SiGe (F-43m) with Se replacing 3.12% of the Si atoms (7.3×10²⁰ cm⁻³), non-SOC calculation, atomically ordered alloy, regular array of charge-neutral dopants, local symmetry -43m, undoped lattice constants from r2SCAN; TASK on r2SCAN geometries (remark: not checked against measurements; its carriers are neither clearly free nor bound); doping-induced valence band edge shift (aligned at the host cores) -0.102 eV; spectral weight retained by the valence band edge 96 %; Se character of the VBM 2.1 %